First-principles data

Q: What does SCAN+rVV10 give for orthorhombic Ca2O4Zr(010) (Pbam) (4.9 Å thick film)?
A: The VBM depth below vacuum is 5.07 eV.

Task: estimate the HSE06 result for hexagonal Br2HK(11-20) (P6_3/mmc) (12.8 Å thick film).
Answer: theoretical direct gap E_g,dir 5.496 eV